First-principles data

abstraction SiBr4(g) + CH3(g) → SiBr3(g) + CH3Br(g) by PBE0-D3(BJ)//ωB97X-D3(BJ) (remark: the same calculation in ωB97M-V missed its lab check on activation energies; the saddle lies below the separated products) => doublet TS enthalpy relative to isolated reactants (T = 298 K) 65.2 kJ mol⁻¹
the gas-phase abstraction Ru(cymene)(tmm) + OH → Ru(cyclo[C(C(CH3)2)CHCHC(CH3)CHCH])(tmm) + H2O, cymene: p-cymene, tmm: trimethylenemethane by PBE0-D3(BJ)//ωB97X-D3(BJ) (remark: the same calculation in ωB97M-V missed its lab check on activation energies) => doublet TS enthalpy relative to isolated reactants (T = 298 K) -42.8 kJ mol⁻¹
gas-phase oxidative addition Ir(C2H4)Cp + CH3CH2I → Ir(C2H4)(C2H5)CpI by PBE0-D3(BJ)//ωB97X-D3(BJ) (remark: the same calculation in ωB97M-V missed its lab check on activation energies; backside and radical paths weren't searched) => enthalpy barrier at 298 K with respect to the free reactants on the singlet potential energy surface 1.2 kJ mol⁻¹
Ga(CH3)3 + SiHCl3 → Ga(SiCl3)(CH3)2 + CH4 (silylation, gas phase) by PBE0-D3(BJ)//ωB97X-D3(BJ) (remark: not checked against measurements) => enthalpy barrier at 298 K with respect to the free reactants on the singlet potential energy surface 106.2 kJ mol⁻¹
the gas-phase reaction Ge(OEt)2 → GeH(OEt) + MeCHO by PBE0-D3(BJ)//ωB97M-V (remark: not checked against measurements; the saddle lies below the separated products) => ΔH^‡(298 K), single step 136.2 kJ mol⁻¹
vapor-phase ligand metathesis of AlF3 with SiH2Cl2 giving AlClF2 and SiH2ClF by CCSD(T)//ωB97X-D3(BJ) (remark: not checked against measurements) => enthalpy barrier at 298 K with respect to the free reactants on the singlet potential energy surface -10.7 kJ mol⁻¹
vapor-phase ligand metathesis of CuI with SiH2Cl2 giving CuCl and SiH2ClI by CCSD(T)//ωB97X-D3(BJ) (remark: not checked against measurements; the saddle lies below the separated products; its basis overbinds saddles with such heavy atoms, so the barrier is probably too low) => enthalpy barrier at 298 K with respect to the free reactants on the singlet potential energy surface 1.8 kJ mol⁻¹
gas-phase reaction Si(NCO)4 + NH3 → Si(NCO)3(NH2) + HNCO by CCSD(T)//PBE0-D3(BJ) (remark: not checked against measurements; the barrier from the reactants' complex may be much higher) => ΔH^‡ at 298 K for one step, referenced to isolated reactants 96.8 kJ mol⁻¹